Computed values

According to r²SCAN+U, cubic perovskite rubidium cobalt trifluoride has an electron effective mass mn* (density of states) of 37 m_e, a 300 K effective density of conduction-band states NC of 5.6e+21 cm^-3, an energy separation to the next conduction band of the same spin of 0.77 eV, a mh* of 13 m_e, an effective hole mass for density of states calculations of 23 m_e and an effective density of states in the valence band at 300 K of 2.7e+21 cm^-3. According to r²SCAN+rVV10, Rb2Cd2PdCl8 (space group C2/m, no. 12) has an electron effective mass mn* (density of states) of 10 m_e, a 300 K effective density of conduction-band states NC of 8.3e+20 cm^-3, a splitting between the lowest and second-lowest conduction bands of 1.80 eV, a mh* of 11 m_e, an effective hole mass for density of states calculations of 10 m_e and an effective density of states in the valence band at 300 K of 8.5e+20 cm^-3. According to r²SCAN+U, NiCr5O9 (space group P-3) has an electron effective mass mn* (density of states) of 3.6 m_e, a 300 K effective density of conduction-band states NC of 1.7e+20 cm^-3, an energy separation to the next conduction band of the same spin of 2.20 eV, a mh* of 20 m_e, an effective hole mass for density of states calculations of 22 m_e and an effective density of states in the valence band at 300 K of 2.7e+21 cm^-3. According to DFT-r2SCAN, KSrY(BO3)2 (space group P2_1/m, no. 11) has an electron effective mass mn* (density of states) of 0.54 m_e, a 300 K effective density of conduction-band states NC of 1e+19 cm^-3, a splitting between the lowest and second-lowest conduction bands of 0.88 eV, a mh* of 1.8 m_e, an effective hole mass for density of states calculations of 2.1 m_e and an effective density of states in the valence band at 300 K of 7.6e+19 cm^-3. At the r²SCAN+U level, FrNiInF6 (space group Imma, no. 74) shows an electron effective mass mn* (density of states) of 0.54 m_e, a 300 K effective density of conduction-band states NC of 9.9e+18 cm^-3, an energy separation to the next conduction band of the same spin of 1.21 eV, a mh* of 5.3 m_e, an effective hole mass for density of states calculations of 12 m_e and an effective density of states in the valence band at 300 K of 1.1e+21 cm^-3. At the DFT-r2SCAN level, lithium ditungstate (Li2W2O7) (space group P-1, no. 2) shows an electron effective mass mn* (density of states) of 6.0 m_e, a 300 K effective density of conduction-band states NC of 3.7e+20 cm^-3, a splitting between the lowest and second-lowest conduction bands of 0.17 eV, a mh* of 8.2 m_e, an effective hole mass for density of states calculations of 11 m_e and an effective density of states in the valence band at 300 K of 9.5e+20 cm^-3. According to DFT-r2SCAN, AgAuBr2F3 (space group P-1) has an electron effective mass mn* (density of states) of 2.9 m_e, a 300 K effective density of conduction-band states NC of 1.2e+20 cm^-3, an energy separation to the next conduction band of the same spin of 1.02 eV, a mh* of 0.86 m_e, an effective hole mass for density of states calculations of 3.9 m_e and an effective density of states in the valence band at 300 K of 1.9e+20 cm^-3. According to r²SCAN+rVV10, Ba3AlP3 (space group Pnma) has an electron effective mass mn* (density of states) of 0.48 m_e, a 300 K effective density of conduction-band states NC of 8.3e+18 cm^-3, a splitting between the lowest and second-lowest conduction bands of 0.28 eV, a mh* of 1.4 m_e, an effective hole mass for density of states calculations of 3.5 m_e and an effective density of states in the valence band at 300 K of 1.7e+20 cm^-3. According to r²SCAN+rVV10, CsTlPbBr6 (space group P312) has an electron effective mass mn* (density of states) of 1.2 m_e, a 300 K effective density of conduction-band states NC of 3.3e+19 cm^-3, a splitting between the lowest and second-lowest conduction bands of 2.67 eV, a mh* of 11 m_e, an effective hole mass for density of states calculations of 8.6 m_e and an effective density of states in the valence band at 300 K of 6.4e+20 cm^-3. At the DFT-r2SCAN level, Rb2NaTlF6 (space group Fm-3m, no. 225) shows an electron effective mass mn* (density of states) of 0.76 m_e, a 300 K effective density of conduction-band states NC of 1.7e+19 cm^-3, a splitting between the lowest and second-lowest conduction bands of 4.68 eV, a mh* of 16 m_e, an effective hole mass for density of states calculations of 32 m_e and an effective density of states in the valence band at 300 K of 4.6e+21 cm^-3. According to r²SCAN+U, NH4VBP2O8(OH) (space group P2_1/c, no. 14) has an electron effective mass mn* (density of states) of 25 m_e, a 300 K effective density of conduction-band states NC of 3.1e+21 cm^-3, an energy separation to the next conduction band of the same spin of 0.01 eV, an effective hole mass for density of states calculations of 20 m_e, an effective density of states in the valence band at 300 K of 2.2e+21 cm^-3 and an energy offset ΔE to the next same-spin valence band of 0.15 eV. At the DFT-r2SCAN level, Li8OBr3Cl3 (space group R-3m) shows an electron effective mass mn* (density of states) of 0.54 m_e, a 300 K effective density of conduction-band states NC of 9.9e+18 cm^-3, a splitting between the lowest and second-lowest conduction bands of 1.26 eV, a mh* of 1.7 m_e, an effective hole mass for density of states calculations of 3.9 m_e and an effective density of states in the valence band at 300 K of 1.9e+20 cm^-3.